DFT results

We ran rev-vdW-DF2 on C2H2_ads on ruthenium (10-15) (remark: this method missed its lab check on binding energies) and found that its Gibbs free energy change on adsorption (harmonic) at 200 °C and 10 Pa is -2.15 eV, its Gibbs free energy change on adsorption (harmonic) at 300 °C and 10 Pa is -1.90 eV and its Gibbs free energy change on adsorption (harmonic) at 400 °C and 10 Pa is -1.65 eV.
When 1,3-cyclohexadiene on the Mo(321) surface (chd: 1,3-cyclohexadiene) is calculated with r²SCAN+rVV10//rev-vdW-DF2 (remark: the same calculation in rev-vdW-DF2 missed its lab check on binding energies), the Gibbs free energy change on adsorption (harmonic) at 200 °C and 10 Pa is -2.04 eV, the Gibbs free energy change on adsorption (harmonic) at 300 °C and 10 Pa is -1.77 eV and the Gibbs free energy change on adsorption (harmonic) at 400 °C and 10 Pa is -1.50 eV.
When atomic iodine on the aluminum-terminated (110) face of γ-TiAl is calculated with optB88-vdW//rev-vdW-DF2 (remark: the same calculation in rev-vdW-DF2 missed its lab check on binding energies), the Gibbs free energy change on adsorption (harmonic) at 200 °C and 10 Pa is -1.63 eV, the Gibbs free energy change on adsorption (harmonic) at 300 °C and 10 Pa is -1.42 eV and the Gibbs free energy change on adsorption (harmonic) at 400 °C and 10 Pa is -1.22 eV.
When CH3CH2CH3_ads on iridium (211) is calculated with rev-vdW-DF2 (remark: this method missed its lab check on binding energies), the Gibbs free energy change on adsorption (harmonic) at 200 °C and 10 Pa is 0.54 eV, the Gibbs free energy change on adsorption (harmonic) at 300 °C and 10 Pa is 0.77 eV and the Gibbs free energy change on adsorption (harmonic) at 400 °C and 10 Pa is 0.99 eV.
When SiF2I2 on Si-terminated Mo3Si(110) is calculated with RPBE//rev-vdW-DF2 (remark: the same calculation in rev-vdW-DF2 missed its lab check on binding energies; some starts fell apart, so it may be short-lived), the Gibbs free energy change on adsorption (harmonic) at 200 °C and 10 Pa is 0.80 eV, the Gibbs free energy change on adsorption (harmonic) at 300 °C and 10 Pa is 1.06 eV and the Gibbs free energy change on adsorption (harmonic) at 400 °C and 10 Pa is 1.32 eV.
We ran r²SCAN+rVV10//rev-vdW-DF2 on the Al(N(CH3)2)2F surface species on the (Al,Ir)-terminated IrAl(110) facet (remark: the same calculation in rev-vdW-DF2 missed its lab check on binding energies) and found that its Gibbs free energy change on adsorption (harmonic) at 200 °C and 10 Pa is -1.63 eV, its Gibbs free energy change on adsorption (harmonic) at 300 °C and 10 Pa is -1.31 eV and its Gibbs free energy change on adsorption (harmonic) at 400 °C and 10 Pa is -1.00 eV.
When atomic I adsorbed on Si-terminated hexagonal MoSi2(10-11) is calculated with RPBE//rev-vdW-DF2 (remark: the same calculation in rev-vdW-DF2 missed its lab check on binding energies; the surface itself rearranges), the Gibbs free energy change on adsorption (harmonic) at 200 °C and 10 Pa is -1.03 eV, the Gibbs free energy change on adsorption (harmonic) at 300 °C and 10 Pa is -0.82 eV and the Gibbs free energy change on adsorption (harmonic) at 400 °C and 10 Pa is -0.61 eV.
When HCp adsorbed on the rhodium (211) surface is calculated with rev-vdW-DF2 (remark: this method missed its lab check on binding energies), the Gibbs free energy change on adsorption (harmonic) at 200 °C and 10 Pa is -1.42 eV, the Gibbs free energy change on adsorption (harmonic) at 300 °C and 10 Pa is -1.14 eV and the Gibbs free energy change on adsorption (harmonic) at 400 °C and 10 Pa is -0.87 eV.
We ran optB88-vdW//rev-vdW-DF2 on SiHCl3(ads) on CoSi2(110) with Co/Si termination (remark: the same calculation in rev-vdW-DF2 missed its lab check on binding energies; some starts fell apart, so it may be short-lived) and found that its Gibbs free energy change on adsorption (harmonic) at 200 °C and 10 Pa is 0.68 eV, its Gibbs free energy change on adsorption (harmonic) at 300 °C and 10 Pa is 0.92 eV and its Gibbs free energy change on adsorption (harmonic) at 400 °C and 10 Pa is 1.15 eV.
When SiCl3N(CH3)2 adsorbed on Si-terminated ZrSi2(021) (axes c < a < b) is calculated with rev-vdW-DF2 (remark: this method missed its lab check on binding energies), the Gibbs free energy change on adsorption (harmonic) at 200 °C and 10 Pa is 0.67 eV, the Gibbs free energy change on adsorption (harmonic) at 300 °C and 10 Pa is 0.94 eV and the Gibbs free energy change on adsorption (harmonic) at 400 °C and 10 Pa is 1.21 eV.
We ran r²SCAN+rVV10//rev-vdW-DF2 on adsorbed SiH3Cl on Si–Ti-terminated C54-TiSi2(131) (lattice constants ordered a < b < c) (remark: the same calculation in rev-vdW-DF2 missed its lab check on binding energies; some starts fell apart, so it may be short-lived) and found that its Gibbs free energy change on adsorption (harmonic) at 200 °C and 10 Pa is -0.41 eV, its Gibbs free energy change on adsorption (harmonic) at 300 °C and 10 Pa is -0.17 eV and its Gibbs free energy change on adsorption (harmonic) at 400 °C and 10 Pa is 0.08 eV.
We ran rev-vdW-DF2 on the cyclo[C(CH2)CHCHCHCH] ring on Ni-terminated Ni2Si(100), δ phase, axes ordered b < a < c (remark: this method missed its lab check on binding energies) and found that its Gibbs free energy change on adsorption (harmonic) at 200 °C and 10 Pa is -1.38 eV, its Gibbs free energy change on adsorption (harmonic) at 300 °C and 10 Pa is -1.10 eV and its Gibbs free energy change on adsorption (harmonic) at 400 °C and 10 Pa is -0.82 eV.
We ran RPBE//rev-vdW-DF2 on CH3C(CH3)O adsorbed on W(110) (remark: the same calculation in rev-vdW-DF2 missed its lab check on binding energies) and found that its Gibbs free energy change on adsorption (harmonic) at 200 °C and 10 Pa is 0.64 eV, its Gibbs free energy change on adsorption (harmonic) at 300 °C and 10 Pa is 0.93 eV and its Gibbs free energy change on adsorption (harmonic) at 400 °C and 10 Pa is 1.21 eV.
When surface-bound Al(CH3CH(CH2)CH3)3 on Al3Sc (111), Al/Sc-terminated is calculated with r²SCAN+rVV10//rev-vdW-DF2 (remark: the same calculation in rev-vdW-DF2 missed its lab check on binding energies), the Gibbs free energy change on adsorption (harmonic) at 200 °C and 10 Pa is -0.13 eV, the Gibbs free energy change on adsorption (harmonic) at 300 °C and 10 Pa is 0.17 eV and the Gibbs free energy change on adsorption (harmonic) at 400 °C and 10 Pa is 0.47 eV.
When CH3NCH2 adsorbed on Si-terminated NbSi2(10-12) is calculated with RPBE//rev-vdW-DF2 (remark: the same calculation in rev-vdW-DF2 missed its lab check on binding energies), the Gibbs free energy change on adsorption (harmonic) at 200 °C and 10 Pa is 0.54 eV, the Gibbs free energy change on adsorption (harmonic) at 300 °C and 10 Pa is 0.82 eV and the Gibbs free energy change on adsorption (harmonic) at 400 °C and 10 Pa is 1.10 eV.
When Al(CH3)2Cl on Al-terminated Al3Ta(110) is calculated with r²SCAN+rVV10//rev-vdW-DF2 (remark: the same calculation in rev-vdW-DF2 missed its lab check on binding energies), the Gibbs free energy change on adsorption (harmonic) at 200 °C and 10 Pa is -0.31 eV, the Gibbs free energy change on adsorption (harmonic) at 300 °C and 10 Pa is -0.03 eV and the Gibbs free energy change on adsorption (harmonic) at 400 °C and 10 Pa is 0.25 eV.
We ran r²SCAN+rVV10//rev-vdW-DF2 on Al(C2H5)Cl2 adsorbed on Al-terminated theta-CuAl2(001) (remark: the same calculation in rev-vdW-DF2 missed its lab check on binding energies) and found that its Gibbs free energy change on adsorption (harmonic) at 200 °C and 10 Pa is -0.46 eV, its Gibbs free energy change on adsorption (harmonic) at 300 °C and 10 Pa is -0.19 eV and its Gibbs free energy change on adsorption (harmonic) at 400 °C and 10 Pa is 0.07 eV.
When cyclo-CH2CH2CH2CH2CH2/NiAl(110) (Al/Ni termination) is calculated with optB88-vdW//rev-vdW-DF2 (remark: the same calculation in rev-vdW-DF2 missed its lab check on binding energies), the Gibbs free energy change on adsorption (harmonic) at 200 °C and 10 Pa is 0.64 eV, the Gibbs free energy change on adsorption (harmonic) at 300 °C and 10 Pa is 0.86 eV and the Gibbs free energy change on adsorption (harmonic) at 400 °C and 10 Pa is 1.09 eV.
When NiCp(NO) adsorbed on Ni(111) is calculated with r²SCAN+rVV10//rev-vdW-DF2 (remark: the same calculation in rev-vdW-DF2 missed its lab check on binding energies), the Gibbs free energy change on adsorption (harmonic) at 200 °C and 10 Pa is -1.26 eV, the Gibbs free energy change on adsorption (harmonic) at 300 °C and 10 Pa is -0.99 eV and the Gibbs free energy change on adsorption (harmonic) at 400 °C and 10 Pa is -0.73 eV.
When the C(O)CH2CHCHCHCHCHCH ring adsorbed on Cu(111) is calculated with rev-vdW-DF2 (remark: this method missed its lab check on binding energies), the Gibbs free energy change on adsorption (harmonic) at 200 °C and 10 Pa is 0.22 eV, the Gibbs free energy change on adsorption (harmonic) at 300 °C and 10 Pa is 0.51 eV and the Gibbs free energy change on adsorption (harmonic) at 400 °C and 10 Pa is 0.80 eV.